First-principles data

formula  space group  theory  calculated bandgap [eV]
trigonal BaPb₂Cl₆  P31c, #159  G0W0 with spin-orbit coupling  4.70